Simulation summary

According to r²SCAN, BaFeSeO6 [P312] (remark: doubtful) has a mean electron mass of 5.48 m_e.
According to GGA-PBEsol, paraelectric LiNbO3 [R-3c] (remark: doubtful) has a mean electron mass of 0.58 m_e.
At the r²SCAN level, calcium orthovanadate [C2/m, no. 12] shows a mean electron mass of 2.11 m_e.
According to r2SCAN+rVV10, ordered WSe0.25Te1.75 [Pm, no. 6] (+1.6% strain applied along the [100] axis) has a mean electron mass of 0.51 m_e.
According to r²SCAN, Ga2AlB2N5 [R3m] (at 9 GPa) has a mean electron mass of 0.42 m_e.
At the DFT-LDA level, palmierite-type strontium orthovanadate (biaxially strained by +1% in the (10-10) plane) (remark: doubtful) shows a mean electron mass of 1.80 m_e.
According to GGA-PBEsol, Pb2BiNaO6 [C2/m, no. 12] has a mean electron mass of 0.54 m_e.
According to PBEsol+D3, carbon diselenide [P42/mnm, no. 136] has a mean electron mass of 0.76 m_e.